| Compound | System | Method | Remark | Result |
|---|---|---|---|---|
| inward N diffusion at Ta(110) | N coverage 1.6 atoms/nm², from the most stable surface site to the most stable subsurface site up to 2.15 Å deep | RPBE on rescaled rev-vdW-DF2 geometries | - | overall electronic energy barrier (w/o ZPVE) 1.45 eV |
| hydroxylated monoclinic ZrO2(-111), with 4.5 bridging OH per nm² | reaction [C4H10O3P]H* + Ru(EtCp)2 → [C4H10O3P]Ru(EtCp)* + EtCpH (Ru(EtCp)2 = bis(ethylcyclopentadienyl)ruthenium) at a full inhibitor layer of butylphosphonic acid (bound by BuPO3H2 + OH* → PC4H10O3* + H2O; 4.5 per nm²), less one molecule per cell,, 1.33 nm² cell, gas at 10 Pa | transition-state theory on HSE06-D3(BJ)//r2SCAN+rVV10 | not checked against measurements; from a constrained structure, not a true saddle; the reference layer relaxed to a lower form; with estimated vibrations | log10(r_net / s⁻¹) per site at 150 °C, competing reactions neglected -28.6; log10(r_net / s⁻¹) per site at 250 °C, competing reactions neglected -23.5; log10(r_net / s⁻¹) per site at 350 °C, competing reactions neglected -20.0 |
| gaseous LaBr3 | name: lanthanum tribromide | PBE0-D3(BJ)//ωB97X-D3(BJ) | - | VIE 9.96 eV |
| amorphous Ga₂O₃ (a-Ga₂O₃) | O atom (neighbours Ga at 1.85 Å (which has 4 O), Ga at 1.88 Å (4 O), Ga at 1.92 Å (4 O); 2.38 Å from the defect) at an O vacancy (charge +2; the missing O was bonded to 3 Ga; nearest metals Ga at 2.4 Å, Ga at 2.4 Å, Ga at 3.0 Å, Ga at 3.2 Å and Ga at 3.5 Å) | LAK on r2SCAN geometries | such values missed their lab check; a learned potential made the glass; includes a lasting rearrangement of the glass | ¹⁷O quadrupolar coupling constant C_Q 4.67 MHz; quadrupole asymmetry parameter η 0.65 |
| gas-phase reaction InMe2(NHEt) → InHMe2 + HN=CHMe | - | r2SCAN-D4//PBE0-D3(BJ) | not checked against measurements | ΔH(298 K) of reaction 109.5 kJ/mol |
| reaction Ru(dmpd)* + O* → Ru(CH3C(CH2)CHC(CH2)CH2)* + OH* on Ru(10-15) | dmpd: 2,4-dimethylpentadienyl | harmonic transition-state theory on r2SCAN+rVV10//rev-vdW-DF2 | the same calculation in rev-vdW-DF2 missed its lab check on barriers | log10 of the site-normalized forward rate constant in s⁻¹ at unit coverages, 200 °C -5.3; log10 of the site-normalized forward rate constant in s⁻¹ at unit coverages, 300 °C -2.1; log10 of the site-normalized forward rate constant in s⁻¹ at unit coverages, 400 °C 0.1; 300 °C reverse rate constant per site at unit coverages, log10(k/s⁻¹) -1.0 |
| monoclinic P21/c polymorph of ZrO₂ doped with aluminum (12.5% of metal sites, each cation plane normal to the polar phase's b axis filled before the adjacent one is started) and compensated by oxygen vacancies (3.12% of oxygen sites) | Zr₂₈Al₄O₆₂ cell at its equilibrium lattice parameters | r2SCAN+rVV10 | the monoclinic phase is strongly distorted | mass per unit volume 5.492 g/cm3; effective polar-mode frequency 351 cm-1 |
| gas-phase reaction GeEt3 → GeEt2 + Et | - | PBE0-D3(BJ) | - | ΔH_diss(298 K) of the bond 194.6 kJ/mol; entropy change of the reaction at 298 K and 1 bar 188 J/(mol K) |